single missing O atom in a stack of monoclinic HfO2(010) between two TiN(001) electrodes with 7.5 further O atoms per nm², interface 2, m-HfO2 side, 4.5 Å from the electrode's surface plane, site bonded to 4 Hf, 9.4×10¹³ /cm² by HSE06 (remark: one site in one model; includes a wider rearrangement of the stack; not checked against measurements) -> E_f at the electrode's EF (O2 molecule reference) 4.87 eV, energy of O uptake by the electrode from this site onto an interior N site, the N relocating towards or into the interface (negative when downhill) 4.30 eV, O scavenging energy with this site's O substituting at an already empty N site in the electrode (negative = energy gain) 0.13 eV, ΔE for O transfer from this site to the nearest interface (negative = exothermic) 2.60 eV
La doping on the Hf site in an amorphous HfO2 capacitor stack with Ru(0001) electrodes on both sides, distance to the outermost electrode plane 5.4 Å, interface 1, in am-HfO2, coordination 8 O, sheet density 10.5×10¹³ cm⁻² by LAK (remark: one site in one model; includes a wider rearrangement of the stack; far spins add noise; not checked against measurements) -> energy of formation with respect to double hexagonal close-packed lanthanum and hexagonal close-packed hafnium, with the Fermi level set by the electrode 1.95 eV
F doping on the O site in an amorphous Al2O3 capacitor stack with Ru(0001) electrodes on both sides, distance to the outermost electrode plane 4.3 Å, interface 1, in am-Al2O3, coordination 3 Al, sheet density 10.5×10¹³ cm⁻² by HSE06 (remark: one site in one model; run without spin; not checked against measurements) -> defect formation energy at the electrode Fermi level, referenced to F2 and O2 molecules -0.27 eV